DFT results

compound & case & functional & Si-As Wiberg bond order (bond to the leaving group) & partial charge on the central Si from IAO population analysis [e] & IAO partial charge of the leaving arsenic atom [e] & Wiberg bond index of the newly formed Si–F bond \\
\hline
the third intermediate in the aqueous cleavage of the Si-As bond of SiH2(OH)-AsH2 (a cluster model of arsenic-doped silicon) by HF with H3O⁺ & 3 further explicit waters, etchant at 1 mol/L, its parts already together, associative path; at this point: adduct & ωB97M-V/SMD//B3LYP-D4 & 0.68 & 1.17 & 0.40 & 0.45 \\